Simulation summary

PBEsol ΔSCF on r2SCAN+rVV10 geometries predicts that a surface O atom (bonded to H and 2 Hf, and to Hf of the adsorbate; level with the adsorbate-free surface's top heavy atom) beside intact adsorbed Hf(NMe2)4 on hydroxylated monoclinic HfO2(001), with 7.6 bridging OH per nm² (coverage 0.95 per nm²) (remark: its lab check passed, but had no case like this; at best metastable, as a reacted form is lower) has an O 1s BE (vs. E_vac of the adsorbate-free surface, one-point calibration to experiment) of 536.83 eV and an oxygen 1s core-electron binding energy shift (ΔCEBE) from the same level in the substrate of 1.43 eV. r2SCAN ΔSCF on r2SCAN+rVV10 geometries predicts that a surface O atom (bonded to Si, and to Si of the adsorbate; 0.3 Å below the adsorbate-free surface's top heavy atom; one of 2 alike) beside the adsorbed product of the step O-H* + O-SiH2Me* → (O)2SiHMe* + H2 (earlier: SiH3Me binds at O-H and loses H as H2) on amorphous SiO2 with 4.1 OH groups/nm² (0.69 nm⁻² coverage) (remark: its lab check passed, but had no case like this; one small patch, and a learned potential made the glass; the surface is metastable, as it has a lower form; the product may have lower forms) has an O 1s BE (vs. E_vac of the adsorbate-free surface, one-point calibration to experiment) of 538.19 eV, an oxygen 1s core-electron binding energy shift (ΔCEBE) from the same level in the substrate of -0.02 eV, an O 1s initial-state shift vs. the substrate line of -0.14 eV and an O 1s final-state shift vs. the substrate line of 0.12 eV.